Calculated properties

Compound; Space group; Case; Theory; Remark; Surface energy [J/m²]
Mo1 O32 Pd23 Sr8(1 0 1) surface; I-4m2; -; r2SCAN; -; 1.42
As2 Cr1 Cu1 Se6(1 0 0) surface; C2; -; r2SCAN+rVV10; perhaps lowered by a distortion; 0.37
Te2 Ti3(0 0 1) surface; I4/mmm; -; r2SCAN+rVV10; -; 0.22
Cs1 H3 Sr1(3 1 0) surface; Pm-3m; -; r2SCAN; -; 0.38
Ba7 La1 O16 Sr8(10-14) surface; R-3m; -; r2SCAN; -; 0.46
GdBiCr2O8; Imm2; (100) surface; r2SCAN+U; -; 0.37
N36 Rh1 W18 Zn17(0 0 1) surface; C2/m; -; r2SCAN; perhaps lowered by a distortion; 1.76
BaAu2In2; Pnma; (112) surface; r2SCAN; -; 0.70